1. AgAlSiO₄ (space group I4̄), at the lattice parameters of AgAlGeO₄: hybrid DFT (HSE06) calculated band gap 3.16 eV
2. K₆OSe₂ (space group P3̄m1), +4.5% [11̄00]/[0001] shear strain: TASK median energy of optical excitations 8.543 eV
3. BaSr₃Au₄Si₄ (space group C2/m): vdW-DF2 average DOS within approximately ±0.4 eV of the Fermi level 0.726 states/eV per atom
4. Ga₂AlN₂As (space group P6₃mc): MVS average DOS within approximately ±0.4 eV of the Fermi level 0.133 states/eV per atom